the aqueous cleavage of the Si-O bond of Si(CH3)(OH)2-OSiH3 (a cluster model of a low-k organosilicate) by F⁻, 4 further explicit waters, etchant at 1 mol/L, associative path by ωB97M-V/SMD//B3LYP-D4 (remark: this method missed its lab check) => gas-phase electronic contribution to the activation free energy at 25 °C -90.4 kJ mol⁻¹, ΔΔG‡_solv (continuum model, 25 °C) 76.0 kJ mol⁻¹, ZPE contribution to ΔG‡ at 25 °C 15.2 kJ mol⁻¹, thermal correction to ΔH‡ at 25 °C (ZPE not included) -4.7 kJ mol⁻¹, entropy term (-TΔS) of the free energy barrier at 25 °C 64.8 kJ mol⁻¹
Ge-Se bond breaking by H2O in the water-solvated GeH2(OH)-SeGeH3 cluster model of GeSe, model with 3 extra explicit waters, reacting directly in pure water without forming an adduct by ωB97M-V/SMD//B3LYP-D4 (remark: this method missed its lab check) => gas-phase electronic contribution to the activation free energy at 25 °C 55.0 kJ mol⁻¹, ΔΔG‡_solv (continuum model, 25 °C) -32.2 kJ mol⁻¹, ZPE contribution to ΔG‡ at 25 °C 5.2 kJ mol⁻¹, thermal correction to ΔH‡ at 25 °C (ZPE not included) -2.4 kJ mol⁻¹, entropy term (-TΔS) of the free energy barrier at 25 °C 48.6 kJ mol⁻¹